tetragonal In2MgTe4 (No. 121) / r²SCAN with independent particles and rev-vdW-DF2's gap, where absorption reaches 1 per μm / optical absorption edge taken at α = 1 μm⁻¹ 0.89 eV
monoclinic Br2NbSe2 (No. 12) / r²SCAN+rVV10 with independent particles and HSE06's gap, where absorption reaches 1 per μm (remark: by direct transitions alone, 0.10 eV above the indirect gap) / optical absorption edge taken at α = 1 μm⁻¹ 1.83 eV
tetragonal MgN4Sr2W (No. 82) / r²SCAN with independent particles and HSE06's gap, where absorption reaches 1 per μm (remark: by direct transitions alone, 0.05 eV above the indirect gap) / optical absorption edge taken at α = 1 μm⁻¹ 3.79 eV
Ca2ZnH6 (Fm-3m) / r²SCAN with independent particles and r²SCAN's gap, where absorption reaches 1 per μm / optical absorption edge taken at α = 1 μm⁻¹ 2.06 eV